Q: What does DFT-PBEsol give for a (110) slab of MgBa₅ (space group C2/m) (8.3 Å film)?
A: The DOS within ~0.2 eV of E_F is 1.776 states/eV per atom.

Task: estimate the OFR2 result for Zn₆IrCaBa (space group P3m1) (remark: doubtful: it includes the strain energy of another functional's geometry).
Answer: ΔE_f -0.20 eV/atom

Q: What does DFT (r2SCAN) give for a (100) slab of Rh₃MnSc₂ (space group Cmmm) (4.4 Å film)?
A: The surface energy is 1.81 J/m2.

Q: What does r²SCAN+SOC give for neutral antisite Sr on the Bi sublattice (Sr_Bi) in Bi₂Sc₂Sr₂S (space group I4/mmm) (35-atom cell)?
A: The DOS within ~0.4 eV of E_F is 0.929 states/eV per atom.